First-principles data

| Compound | System | Functional | Remark | Result |
|---|---|---|---|---|
| non-crystalline Ta$_{2}$O$_{5}$ carrying 4.7 OH per nm² of surface | surface Ta atom (bonded to 5 O, and to Cl of the adsorbate; 1.9 Å below the adsorbate-free surface's top heavy atom) beside intact adsorbed HfCl4, adsorbate coverage of 0.79 per nm² | PBEsol ΔSCF on r²SCAN+rVV10 geometries | its lab check passed, but had no case like this; one small patch, and a learned potential made the glass; the surface is metastable, as it has a lower form; less sure for a transition metal in a compound | ΔBE(Ta 4f7/2) vs. the substrate peak -0.05 eV |
| bare cubic TaN(100), distorted | surface Ta atom (bonded to 5 N, and to F of the adsorbate; 0.5 Å below the adsorbate-free surface's top heavy atom; one of 4 alike) beside reacted SF4 (split into S (on Ta) and 4 × F (on Ta)), coverage 0.65 per nm² | r²SCAN ΔSCF on r²SCAN+rVV10 geometries | its lab check passed, but had no case like this; the thin slab distorts; the surface is metastable, as it has a lower form; the slab is probably too thin, so it may be 0.4 eV off; other products may be lower | ΔBE(Ta 4f7/2) vs. the substrate peak 0.41 eV; initial-state contribution to the substrate-referenced tantalum 4f7/2 binding-energy shift 0.30 eV; final-state component of the Ta 4f7/2 CLS (referenced to the substrate line) 0.11 eV |
| non-crystalline HfO$_{2}$ carrying 6.7 OH per nm² of surface | Ta atom (bonded to 5 F, and to 2 O of the surface) of intact adsorbed TaF5, adsorbate coverage of 0.84 per nm² | PBEsol ΔSCF on r²SCAN+rVV10 geometries | not checked against measurements; one small patch, and a learned potential made the glass; less sure, as electrons probably drifted into a level that the hole pulls down; less sure for a transition metal in a compound | ΔBE(Ta 4f7/2) vs. gas-phase TaF$_{5}$ (reference Ta bonded to 5 F) -3.31 eV |